optB88-vdW gives 2Ha-TaSe2 a calculated density of 8.22 g/cm³, a signed distance to the hull of all other phases (positive above) of -61 meV per atom and an electronic density of states at the Fermi level N(E_F) of 0.95 per eV per atom. Experimentally, it has a density of 8.66 g/cm³ (2H).
r2SCAN meta-GGA gives Rh3CuAl2 (P-3m1) a magnetic moment of 0.00 μB per atom.